{"formula": "AlBPSb", "sg": "P3m1", "case": "+2% biaxial strain in the (0001) plane", "xc": "TASK", "calculated band-gap energy [eV]": 1.3}
{"formula": "SrCaLi2HfSe5", "sg": "Cm", "xc": "MACE-MPA-0+D3(BJ) (machine-learned potential)", "bulk modulus B0 [GPa]": 51}
{"formula": "Re5Ga", "sg": "Cmmm", "xc": "PBEsol", "DOS within ~0.2 eV of EF [states/eV per atom]": 0.964}
{"formula": "rock-salt SnSe", "sg": "Fm-3m", "case": "+2.4% uniaxial strain along [110], other dimensions held", "xc": "PBEsol", "remark": "doubtful; without LO-TO splitting", "highest-frequency Γ mode without LO–TO splitting [cm^-1]": 30}